Computed values

Task: estimate the HSE06 hybrid DFT result for beryllium substituting for boron (Be_B) in hexagonal BN (at the measured lattice, charge 0, spin 1/2, about C2v symmetry, nucleus: N with 2 B at 1.44 Å and 1 Be at 1.58 Å, with the most spin).
Answer: p-orbital spin population in the atom's PAW sphere 0.307 electrons

Task: estimate the HSE06 hybrid DFT result for the potassium–magnesium complex (K_i–Mg_Si) in quartz (SiO2) (space group P3_221) (charge 0, spin 1/2, about C1 symmetry, nucleus: O with 1 Si at 1.63 Å and 1 Mg at 1.88 Å, with the most spin) (remark: HSE06, which gave the structure, may spread the hole too far).
Answer: p-orbital spin population in the atom's PAW sphere 0.494 electrons

Q: What does HSE06 hybrid DFT give for the yttrium–hafnium complex (Y_Al–Hf_Al) in wurtzite AlN (charge -1, spin 1, about Cs symmetry, nucleus: N with 3 Al at 1.86 to 1.88 Å, 1 Hf at 2.12 Å and 1 Y at 2.97 Å, 2.12 Å from the atom with the most spin)?
A: The p-orbital spin population in the atom's PAW sphere is 0.024 electrons.

Q: What does HSE06 hybrid DFT give for the nitrogen–hafnium complex (N_O–Hf_Y) in cubic Y2O3 (space group Ia-3) (charge +1, spin 1/2, on the Y site with 6 O at a mean 2.28 Å, about C1 symmetry, nucleus: O with 1 Hf at 2.11 Å and 3 Y at 2.36 to 2.38 Å, 2.77 Å from the atom with the most spin)?
A: The p-orbital spin population in the atom's PAW sphere is 0.042 electrons.

Q: What does HSE06 hybrid DFT give for C on O's site next to Cl on O's site in monoclinic ZrO2 (space group P21/c) (charge 0, spin 1/2, on the O site with 4 Zr at a mean 2.21 Å and the O site with 3 Zr at a mean 2.09 Å, about C1 symmetry, nucleus: O with 4 Zr at 2.14 to 2.36 Å, 2.76 Å from the atom with the most spin) (remark: this charge is never the stable one)?
A: The p-orbital spin population in the atom's PAW sphere is 0.011 electrons.

Q: What does HSE06 hybrid DFT give for the hydrogen–boron complex (H_i–B_Si) in hafnon (HfSiO4) (charge -1, spin 1/2, about C1 symmetry, nucleus: O with 1 Si at 1.65 Å and 2 Hf at 2.08 to 2.26 Å, 2.81 Å from the atom with the most spin) (remark: this charge is never the stable one)?
A: The p-orbital spin population in the atom's PAW sphere is 0.031 electrons.

Q: What does HSE06 hybrid DFT give for the oxygen–zirconium complex (O_i–Zr_Hf) in monoclinic HfO2 (charge -1, spin 1/2, about C1 symmetry, nucleus: O with 3 Hf at 2.05 to 2.10 Å, 4.44 Å from the atom with the most spin) (remark: this charge is never the stable one)?
A: The p-orbital spin population in the atom's PAW sphere is 0.014 electrons.

Task: estimate the HSE06 hybrid DFT result for the germanium–fluorine complex (Ge_La–F_O) in hexagonal La2O3 (space group P-3m1) (charge +1, spin 1/2, on the O site with 6 La at a mean 2.73 Å, about Cs symmetry, nucleus: O with 1 Ge at 1.93 Å and 3 La at 2.50 to 2.58 Å, 1.93 Å from the atom with the most spin, mean of 2 alike) (remark: this charge is never the stable one).
Answer: p-orbital spin population in the atom's PAW sphere 0.103 electrons

Task: estimate the HSE06 hybrid DFT result for the titanium–nitrogen complex (Ti_Hf–N_O) in hafnium zirconium oxide (HfZrO4) (space group Pc) (polar orthorhombic phase, Hf and Zr in alternate (001) planes, charge 0, spin 1/2, on the O site with 2 Hf and 1 Zr at a mean 2.11 Å, about C1 symmetry, nucleus: O with 1 Hf at 2.10 Å, 2 Zr at 2.10 to 2.23 Å and 1 Ti at 2.32 Å, 2.69 Å from the atom with the most spin) (remark: this charge is never the stable one).
Answer: p-orbital spin population in the atom's PAW sphere 0.030 electrons

Task: estimate the HSE06 hybrid DFT result for Be on Ga's site next to P on N's site in wurtzite GaN (space group P63mc) (charge 0, spin 1/2, about Cs symmetry, nucleus: Be with 3 N at 1.73 to 1.74 Å and 1 P at 2.25 Å, part of the defect, 2.25 Å from the atom with the most spin).
Answer: p-orbital spin population in the atom's PAW sphere 0.019 electrons

Task: estimate the HSE06 hybrid DFT result for osmium substituting for aluminum (Os_Al) in alpha-Al2O3 (space group R-3c) (charge +1, spin 1, about C1 symmetry, nucleus: O with 3 Al at 1.88 to 2.07 Å and 1 Os at 2.00 Å, 2.0 Å from the atom with the most spin) (remark: not fully relaxed).
Answer: p-orbital spin population in the atom's PAW sphere 0.027 electrons

Q: What does HSE06 hybrid DFT give for the oxygen–carbon complex (O_N–C_N) in sinoite (Si2N2O) (charge +1, spin 1/2, about C1 symmetry, nucleus: O with 2 Si at 1.62 Å, 2.82 Å from the atom with the most spin)?
A: The p-orbital spin population in the atom's PAW sphere is 0.015 electrons.

Q: What does HSE06 hybrid DFT give for Sn on Ga's site next to interstitial O in β-Ga2O3 (space group C2/m) (charge 0, spin 1/2, on the Ga site with 6 O at a mean 2.00 Å, about C1 symmetry, nucleus: O with 2 Ga at 1.86 to 1.91 Å, 1 Sn at 2.05 Å and 1 O at 2.11 Å, 2.11 Å from the atom with the most spin) (remark: this charge is never the stable one)?
A: The p-orbital spin population in the atom's PAW sphere is 0.190 electrons.

Task: estimate the HSE06 hybrid DFT result for interstitial H next to interstitial H in alpha-quartz GeO2 (space group P3121) (charge +1, spin 1/2, about C1 symmetry, nucleus: O with 1 H at 0.98 Å and 2 Ge at 1.85 to 1.99 Å, 1.99 Å from the atom with the most spin) (remark: this charge is never the stable one).
Answer: p-orbital spin population in the atom's PAW sphere 0.018 electrons

Q: What does HSE06 hybrid DFT give for the nitrogen–silver complex (N_O–Ag_Zn) in wurtzite ZnO (charge -1, spin 1/2, about C3v symmetry, nucleus: O with 4 Zn at 1.95 to 2.02 Å, 3.08 Å from the atom with the most spin, mean of 3 alike)?
A: The p-orbital spin population in the atom's PAW sphere is 0.014 electrons.

Q: What does HSE06 hybrid DFT give for the vacancy–gallium complex (V_Mg–Ga_Mg) in periclase (MgO) (charge +2, spin 3/2, about C2v symmetry, nucleus: O with 6 Mg at 2.09 to 2.14 Å, 5.12 Å from the atom with the most spin, mean of 2 alike)?
A: The p-orbital spin population in the atom's PAW sphere is 0.028 electrons.